Computed values

Within evGW0@PBEsol, Li8TeSe3O16 (P2, No. 3) is found to have a calculated smallest direct gap of 5.389 eV and a median energy of the optical transitions of 12.92 eV. Within DFT-PBEsol, FeIr2Co (Pmmn, No. 59) (+2% biaxial strain in the (001) plane) (remark: doubtful) is found to have a magnetic moment of 0.64 μB/atom. Within r2SCAN+rVV10, PbSn2S3 (Immm, No. 71) is found to have a volume of 24.8 Å³/atom. Within PBEsol+DMFT, ScMnGe (P4/nmm, No. 129) is found to have a largest lasting moment of a d shell in the paramagnet of 2.295 μB and a largest instantaneous moment of a d shell of 2.833 μB. CO2 (carbon dioxide) (P4_2/mnm, No. 136) was studied in HSE06+D3, where its calculated band gap equals 8.33 eV. FeMn2Ni (P2/m, No. 10) was studied in DFT-PBEsol (remark: doubtful), where its magnetic moment equals 0.45 μB/atom. CoPd2 (Immm, No. 71) (spins 90° spiral) was studied in DFT-PBEsol, where its density of states within about 0.4 eV of the Fermi level equals 1.284 states/eV per atom and its largest spin moment on one atom equals 1.990 μB. In2B2PAs3 (Cm, No. 8) (+0.75% biaxial strain in the (010) plane) was studied in DFT-HSE06, where its calculated smallest direct gap equals 0.448 eV. Within SOGGA, Hf3Ta2WN6 (P3m1, No. 156) is found to have a density of states within about 0.4 eV of the Fermi level of 0.322 states/eV per atom. InB3PBi3 (Pmm2, No. 25) was studied in PET-OMAD-S (machine-learned potential), where its volume equals 20.7 Å³/atom. Within DFT-PBEsol, HfVNi4 (Pmmn, No. 59) is found to have a density of states within about 0.4 eV of the Fermi level of 0.729 states/eV per atom. HfTaW6S12Se4 (Imm2, No. 44) was studied in DFT-r2SCAN, where its density of states within about 0.4 eV of the Fermi level equals 0.163 states/eV per atom. LiCu2SbS4 (I-42m) was studied in DFT-HSE06, where its calculated smallest direct gap equals 1.276 eV. PdCuSn6 (R-3, No. 148) was studied in DFT-HSE06, where its calculated band gap equals 0.00 eV. Within DFT-PBEsol, TiW2CrN4 (P3m1) (-3.6% biaxial strain in the (0001) plane) is found to have a volume of 8.9 Å³/atom. Ti4RuAu (P4/mmm) (on the lattice of Zr4RuAu) was studied in SCAN, where its density of states within about 0.2 eV of the Fermi level equals 0.724 states/eV per atom.